PBEsol predicts that Cd3ZnTeSSe2 (Pm, monoclinic) (1 + 1 superlattice) has a density of 5.538 g/cm³, a lattice constant a of 6.939 Å, a lattice constant b of 4.254 Å, a lattice constant c of 7.316 Å, a β of the conventional cell of 90.41 ° and a mean distance from S to its 4 nearest neighbours of 2.491 Å. PBEsol gives anatase hafnium dioxide (I41/amd, tetragonal) a density of 8.368 g/cm³, a mean distance to the nearest neighbour of 2.055 Å, a lattice constant a of 3.984 Å, a lattice constant c of 10.53 Å and a mean distance from Hf to its 6 nearest neighbours of 2.079 Å. Experimentally, HfO2 (phase not stated) has a density of 10.2 g/cm³. PBE predicts that WNbMo2 (Fm-3m, cubic) has a density of 11.90 g/cm³, a mean distance to the nearest neighbour of 2.769 Å, a lattice constant a of 6.395 Å and a mean distance from W to its 8 nearest neighbours of 2.769 Å. PBEsol predicts that MoWO6 (P21/m, monoclinic) (2 + 2 superlattice) has a density of 5.597 g/cm³, a mean distance to the nearest neighbour of 1.816 Å, a lattice constant a of 3.972 Å, a lattice constant b of 5.297 Å, a lattice constant c of 10.60 Å and a β of the conventional cell of 90.01 °.